HfO2 (P42/nmc), -3.6% biaxial strain in the (001) plane / PET-MAD-S 1.6+D3(BJ) (machine-learned potential) / strain energy: 57.98 meV/atom / mean in-plane stress (negative in compression): -24.52 GPa